Formula, Space group, Case, Method, Remark, Result, measured
hexagonal CrSnO2, P63/mmc, -, rev-vdW-DF2, -, spin polarisation near the Fermi level 34.62 %; largest local spin magnetic moment μ_spin 2.860 Bohr magnetons, -
orthorhombic LaYO3, Pnma, "(100) surface, 12.1 Å film", DFT (r2SCAN), -, IP 5.38 eV, -
Sc2S2Se, Immm, -, hybrid DFT (HSE06), -, atomic volume 22.8 Å³/atom, -
InN, F-43m, "Cr substituting for In, 1 in 16", MN15, "doubtful: the moment doesn't fit the electron count, so bands are partly filled on this k-mesh", computed largest energy gap near the Fermi level 0.350 eV; computed HOMO-LUMO energy gap ΔE_HL 0.000 eV; net spin magnetic moment per cell 2.75 Bohr magnetons; largest local spin magnetic moment μ_spin 2.496 Bohr magnetons, "undoped InN (zincblende, F-43m): band gap = 0.61 eV (direct)"